Computed values

PET-OMat-S (machine-learned potential) predicts that Al2YLaO6 (space group I-42m) ((001)-plane biaxial strain: +0.8%) has a strain energy per atom of 1.305 meV/atom and a ⟨σ_∥⟩ (tension positive) of 2.401 GPa. rigid-ion Morse (force field) predicts that ScAlO3 (space group R32) (+2.4% uniaxial strain along [0001], other dimensions held) has a strain energy per atom of 6.640 meV/atom and a uniaxial stress (tension positive) of 8.666 GPa. MACE-MPA-0 (machine-learned potential) predicts that Al5Cr (space group P6_322) ((0001)-plane biaxial strain: +1.5%) has a strain energy per atom of 3.558 meV/atom and a ⟨σ_∥⟩ (tension positive) of 2.490 GPa. DFT-PBEsol predicts that GeSi3C3Sn (space group Cm) ([100] axis strained uniaxially by +3%) has a strain energy per atom of 9.536 meV/atom and a uniaxial stress (tension positive) of 7.325 GPa. SevenNet-0 (machine-learned potential) predicts that a sheet of ZrSeTe (-3% biaxial strain in its plane) has a strain energy per atom of 10.70 meV/atom and a mean in-plane stress (σ_xx + σ_yy)/2 (negative in compression) of -1.365 N/m. rev-vdW-DF2 gives 2H-WSSe (space group P63mc) (-1% biaxial strain in the (0001) plane) a strain energy per atom of 3.293 meV/atom and a ⟨σ_∥⟩ (tension positive) of -2.672 GPa. DFT-PBEsol gives MnP-type nickel monosilicide (space group Pnma) ((010)-plane biaxial strain: -2.4%) (remark: doubtful) a strain energy per atom of 7.308 meV/atom. DFT-PBEsol predicts that LiNbO3-type magnesium metasilicate ([1-100] axis strained uniaxially by -0.8%) has a strain energy per atom of 0.684 meV/atom and a uniaxial stress (tension positive) of -3.230 GPa.